Calculated properties

Ba3SnS4 (space group Pm-3m) / HSE06 / calculated band gap: 1.40 eV
V3Ru2Rh (space group P4/mmm) / r2SCAN / volume: 13.6 Å³ per atom
hexagonal LaPd6As4 (space group P-6m2) / r2SCAN / interband ε2 (3 eV): 12 / interband ε2 (5 eV): 7.7
Cs6PdBi2 (space group R-3m) / r2SCAN+rVV10 / volume: 46.2 Å³ per atom
Y2Pt6Ga (space group C2/m) / r2SCAN / colour CIELAB (L*): 80 / colour CIELAB (a*): 0.00 / colour CIELAB (b*): 3 / colour CIELAB (C*): 3
Rb2PbF6 (space group P-3m1) / r2SCAN / hole mass (in the ab plane): 8.3 m_e / hole mass (along c): 17 m_e
hexagonal Ca3NiGa3Ge2 (space group P-62m) / r2SCAN / mean interband ε2 from 800 to 2500 nm: 24
monoclinic Ca2MnO3(PO4) (space group Cm) / r2SCAN+U shifted to the HSE06 gap / refractive index at long wavelengths: 1.83 / electronic permittivity: 3.34 / refractive index at 589 nm: 1.88 / birefringence at long wavelengths: 0.070 / birefringence at 589 nm: 0.078 / Abbe number: 20
BiAuO3 (space group Cmcm) / HSE06 / calculated least direct gap: 1.51 eV / calculated band gap with spin-orbit coupling: 0.87 eV / calculated least direct gap with spin-orbit coupling: 1.52 eV
KTa2Cl11 (space group P-1) / r2SCAN+rVV10 / cohesive energy with spin-orbit coupling: 3.97 eV/atom
trigonal InSiTe3 (space group P-31m) / r2SCAN+rVV10 / hole mass (in the ab plane): 0.36 m_e / hole mass (along c): 0.97 m_e
monoclinic SrAu2Bi3 (space group C2/m) / r2SCAN+rVV10 / resistivity times mean free path along worst axis: 28.3 ×10⁻¹⁶ Ω m²
La2Au3Ga6 (space group P-62m) / r2SCAN / nearest neighbours (Ga–Ga): 2.56 Å / nearest neighbours (Au–Ga): 2.57 Å / nearest neighbours (La–Au): 3.32 Å
cubic Rb2LiGdF6 (space group Fm-3m) / r2SCAN / calculated least direct gap: 6.94 eV
cubic CaCu4Au (space group F-43m) / r2SCAN / mean Bader basin volume (Ca): 11.8 Å³ / mean Bader basin volume (Cu): 13.6 Å³ / mean Bader basin volume (Au): 22.6 Å³
tetragonal BaIn8 (space group I4/mmm) / r2SCAN / absorption of a small sphere in water (400 to 700 nm): 7.2 μm²/μm³ / absorption of a small sphere in water (700 to 1350 nm): 2.0 μm²/μm³
hexagonal CaPt6CuB2 (space group P6/mmm) / r2SCAN / colour CIELAB (L*): 82 / colour CIELAB (a*): -1 / colour CIELAB (b*): 3 / colour CIELAB (C*): 3
orthorhombic C2H8AgAsF6N2 (space group Pnma) / r2SCAN+rVV10 / distance to the next valence band: 0.00 eV
triclinic ZnSnP2O7 (space group P-1) / r2SCAN shifted to the HSE06 gap / refractive index at long wavelengths: 1.74 / electronic permittivity: 3.02 / refractive index at 589 nm: 1.77 / birefringence at long wavelengths: 0.048 / birefringence at 589 nm: 0.053 / Abbe number: 37
orthorhombic Li2PdF5 (space group Cmcm) / HSE06 / sizes of the largest moments within atomic spheres (Pd): 0.59 μB
Sc2Ir2Ga3 (space group C2/m) / r2SCAN / unscreened plasma energy of free electrons: 4.04 eV / least unscreened plasma energy over polarisations: 3.56 eV / lowest plasmon: 16.56 eV / sunlight absorbed by an opaque piece: 46 % / daylight through a 10 nm film: 31 % / width of hyperbolic range: 0.00 eV
hexagonal Y3PtAgAuIn3 (space group P-6) / r2SCAN / field gradient Vzz (Y): 4.36 ×10²¹ V/m² / field gradient's asymmetry (Y): 0.36 / field gradient Vzz (Ag): 6.22 ×10²¹ V/m² / field gradient's asymmetry (Ag): 0.00 / field gradient Vzz (In): -8.11 ×10²¹ V/m² / field gradient's asymmetry (In): 0.35
monoclinic TbUSe4 (space group C2/m) / r2SCAN+rVV10 / nearest neighbours (U–Se): 2.72 Å / nearest neighbours (Tb–Se): 2.86 Å
Ti2Ni4Al3 (space group P-3m1) / r2SCAN / nearest neighbours (Ni–Ni): 2.40 Å / nearest neighbours (Ti–Ni): 2.44 Å / nearest neighbours (Ni–Al): 2.46 Å